Q: What does r2SCAN meta-GGA give for Y2MgFe (space group No. 123)?
A: The spin polarisation at Fermi level is -6 %.

Q: What does r2SCAN meta-GGA give for BaLa2Ru (space group R3m)?
A: The spin polarisation at Fermi level is -1 %.